Calculated properties

When GaAl3N3As (space group Pm) (under uniaxial strain of +1.6% in the [100] direction) is calculated with DFT (LDA), the density of states within about 0.2 eV of the Fermi energy is 0.076 states/eV per atom, the strain energy is 2.432 meV/atom and the uniaxial stress (+ tensile, − compressive) is 3.848 GPa.
We ran WC on MnGaSi (space group I4/mmm) (-1% biaxial strain in the (001) plane) and found that its density of states within about 0.2 eV of the Fermi energy is 0.636 states/eV per atom.
We ran DFT (r2SCAN) on MgTi2W (space group P4/mmm) and found that its density of states within about 0.2 eV of the Fermi energy is 0.931 states/eV per atom and its mean magnitude of the group velocity on the Fermi surface is 2.682 10⁵ m/s.
We ran DFT (r2SCAN) on TiCu2Ir (space group Fm-3m) and found that its density of states within about 0.2 eV of the Fermi energy is 1.364 states/eV per atom, its mean magnitude of the group velocity on the Fermi surface is 2.315 10⁵ m/s, its isotropically averaged Drude plasma energy is 4.759 eV and its direction-averaged ρλ is 7.066 10⁻¹⁶ Ω m².